DFT results

compound  case  theory  remark  electric quadrupole coupling constant C_Q of the ²H nucleus [MHz]  EFG asymmetry parameter η
a-GaZnO (Ga:Zn = 2:1)  H atom (neighbours Ga at 1.69 Å (which has 4 O), Ga at 1.76 Å (4 O); nearest O at 2.39 and 2.39 Å) at interstitial H (charge -1; as H on metal; nearest metals Ga at 1.7 Å, Ga at 1.8 Å, Zn at 2.7 Å, Zn at 3.0 Å and Ga at 3.1 Å)  r2SCAN  such values missed their lab check, which had only other elements; a learned potential made the glass; usually not the lowest form at this charge  0.059  0.51
In2O3 in the amorphous phase  H atom (of a hydroxyl; nearest O at 1.004 and 1.67 Å; its O has In at 2.22 Å (which has 6 O), In at 2.24 Å (4 O), In at 2.46 Å (6 O)) at interstitial H (charge -1; as a hydroxyl; nearest metals In at 2.5 Å, In at 2.6 Å, In at 2.7 Å, In at 2.8 Å and In at 2.9 Å)  LAK on r²SCAN geometries  such values missed their lab check, which had only other elements; a learned potential made the glass; it may ionize in a larger cell; metals trap two of the electrons, and in HSE06 such forms are almost never as stable as charge +1; includes a lasting rearrangement of the glass  0.182  0.06
a-InGaO (In:Ga = 1:5)  H atom (neighbours Ga at 1.62 Å (which has 3 O), Ga at 1.86 Å (3 O); nearest O at 2.53 and 2.63 Å) at an O vacancy holding two H (charge +2; as one H on metal and a hydroxyl; the missing O was bonded to 1 In and 2 Ga; nearest metals Ga at 1.8 Å, Ga at 1.9 Å, In at 2.5 Å, Ga at 3.2 Å and Ga at 3.6 Å)  r2SCAN  such values missed their lab check, which had only other elements; a learned potential made the glass  0.075  0.25
a-InGaO (In:Ga = 3:1)  H atom (neighbours In at 1.78 Å (which has 5 O), In at 2.36 Å (5 O); nearest O at 2.54 and 2.67 Å) at an O vacancy with one H 3.6 Å away (charge -1; as H on metal; the missing O was bonded to 3 In and 1 Ga; the metals nearest to the vacant site are Ga at 1.3 Å, In at 1.7 Å, In at 2.6 Å, In at 2.6 Å and In at 3.7 Å)  r2SCAN  such values missed their lab check, which had only other elements; a learned potential made the glass; metals trap two of the electrons, and in HSE06 such forms are almost never as stable as charge +1  0.056  0.09
a-InGaZnO (In:Ga:Zn = 3:1:1)  H atom (neighbours In at 1.75 Å (which has 4 O), In at 2.44 Å (5 O); nearest O at 2.36 and 2.48 Å) at an O vacancy with one H 2.7 Å away (charge -1; as H on metal; the missing O was bonded to 4 In; the metals nearest to the vacant site are In at 1.9 Å, In at 2.3 Å, In at 2.6 Å, In at 2.7 Å and In at 2.8 Å)  LAK on r²SCAN geometries  such values missed their lab check, which had only other elements; a learned potential made the glass; it may ionize in a larger cell; metals trap two of the electrons, and in HSE06 such forms are almost never as stable as charge +1  0.055  0.24
a-GaZnO (Ga:Zn = 5:1)  H atom (neighbours Ga at 1.53 Å (which has 3 O); nearest O at 2.49 and 2.75 Å) at an O vacancy holding one H (charge +1; as H on metal; the missing O was bonded to 3 Ga; nearest metals Ga at 1.7 Å, Ga at 2.7 Å, Ga at 2.8 Å, Ga at 3.1 Å and Ga at 3.4 Å)  r2SCAN  such values missed their lab check, which had only other elements; a learned potential made the glass  0.084  0.08
a-InGaZnO (In:Ga:Zn = 1:3:2)  H atom (of a hydroxyl; nearest O at 0.975 and 1.85 Å; its O has Zn at 2.03 Å (which has 4 O), In at 2.22 Å (5 O), Ga at 2.27 Å (5 O)) at interstitial H (charge +1; as a hydroxyl; nearest metals Zn at 2.2 Å, Zn at 2.4 Å, In at 2.6 Å, Zn at 2.6 Å and Ga at 2.9 Å)  r2SCAN  such values missed their lab check, which had only other elements; a learned potential made the glass  0.256  0.08
Ga2O3 in the amorphous phase  H atom (of a hydroxyl; nearest O at 0.987 and 1.69 Å; its O has Ga at 1.89 Å (which has 5 O), Ga at 1.99 Å (4 O)) at interstitial H (charge -1; as a hydroxyl; nearest metals Ga at 2.4 Å, Ga at 2.5 Å, Ga at 2.7 Å, Ga at 2.7 Å and Ga at 2.8 Å)  LAK on r²SCAN geometries  such values missed their lab check, which had only other elements; a learned potential made the glass; metals trap two of the electrons  0.220  0.09